First-principles data

Task: estimate the r²SCAN result for Cu8LiZn5 [C2/m, #12].
Answer: density of electronic states g(E) within roughly 0.4 eV on either side of the Fermi level 0.258 states/eV per atom and alloy formation enthalpy from the Immm parent compounds Cu4Zn3 and Cu4Li3 -20.06 meV per atom

Q: What does GGA-PBEsol give for Ti6C2N [P4_2/mnm, #136]?
A: The ΔHf is -0.97 eV/atom.

Q: What does evGW@r2SCAN give for substitutional Cd on the Al site (CdAl) in calcium titanate-type MgAl2O4 (1 in 20)?
A: The theoretical widest DOS gap near the Fermi level EF is 5.336 eV and the theoretical E_LUMO − E_HOMO is 2.585 eV.

Task: estimate the GFN1-xTB (tight binding) result for SnGeSi4N8 [Pm].
Answer: directionally averaged hole effective mass (harmonic mean) 2.099 m0, GH 70.40 GPa, modulus of elasticity (Hill average) 180.9 GPa, maximum phonon frequency at Γ (simulation cell) 909.8 cm-1, alloy formation enthalpy from the Pm parent compounds SnSi2N4 and GeSi2N4 -27.49 meV per atom and isotropic Poisson ratio (VRH) 0.285

Task: estimate the r²SCAN result for substitutional As on the Se site (AsSe) (site 2 of 3) in Pb6Se5Te [Pmmm, #47] (1 in 20) (remark: doubtful: the k-mesh, or the interpolation on it, may be too coarse).
Answer: substitution energy E_sub 1.55 eV

Q: What does r²SCAN give for substitutional In on the Sn site (InSn) (site 2 of 2) in SrCa3Sn4O12 [Pm, #6] (1 in 8)?
A: The net spin magnetic moment per cell is 1 μB and the maximum local spin moment is 0.167 μB.

Q: What does GGA-PBEsol give for a neutral vacancy on the Te sublattice (VTe) in CsCrTe2 [R-3m, #166] (28-atom cell)?
A: The net spin magnetic moment per cell is 23 μB and the maximum local spin moment is 3.458 μB.

Q: What does GGA-PBEsol give for the SnGeSSe (100) surface [Pmmn, #59] (8.0 Å film)?
A: The electron affinity is 3.92 eV.